The initial uptake of SiH3(NSi2H6) after the inhibitor (dimethylamino)trimethylsilane (100 Pa; a full layer wherever it stays) on bare W(110) versus amorphous Si3N4 with 4.3 NH2 and 4.3 NH per nm² (precursor at 10 Pa) was studied in transition-state theory on rev-vdW-DF2//r2SCAN+rVV10 (no better than guessing on published processes) (remark: this method missed its lab check on sticking probabilities; first steps on ideal surfaces, not a film's selectivity; one patch of a glass that a learned potential made; the slab has a lower form; this approach missed its lab check on selectivity; uptake on Si3N4 may be too low; uptake on W(110) may be too high), where its log10 of the relative uptake rate on W(110) versus Si3N4 at 150 °C equals 9.9, its log10 of the relative uptake rate on W(110) versus Si3N4 at 250 °C equals 9.0 and its log10 of the relative uptake rate on W(110) versus Si3N4 at 350 °C equals 8.4.